Computed values

## trigonal ordered GaTe0.25Se0.75 (P3m1, No. 156), +1% (0001) biaxial strain
PBE+D3(BJ) results
remark: doubtful: the gap is so narrow that the bands may be inverted
electron effective mass m*: 0.07 m_0

## cubic K2SnBr6 (Fm-3m, No. 225), in the K2SeBr6 lattice
r²SCAN results
electron effective mass m*: 0.31 m_0

## cubic PbTiO3 (Pm-3m, No. 221), in the PbHfO3 lattice
PBE results
remark: doubtful
electron effective mass m*: 0.79 m_0

## orthorhombic LaTaN2O (Fmmm, No. 69), uniaxially strained by +2% along [010]
PBEsol results
remark: doubtful
electron effective mass m*: 0.34 m_0